Simulation summary

With r²SCAN+rVV10, we obtain for the reaction Si-C + H2 → Si-H + H-C of one molecule with one Si-C bond in hydrogenated amorphous silicon carbonitride (SiCN:H) with 39% H (modelled as Si36N22C28H54) (at one 1.89 Å bond picked for a low product, with the attacked Si bonded to 1 H, 1 N and 2 C, and the leaving C to 1 H and 3 Si at angles of 90°, 110° and 146° to the bond, at the transition state) (remark: the glass is a bond-switching model) a partial charge of the attacked silicon from Bader analysis of 2.80 e, a net atomic charge of the leaving C from Bader analysis of -1.80 e, a Bader effective charge of the attacking H atom from the molecule of -0.57 e and a transferred-H Bader charge of 0.18 e.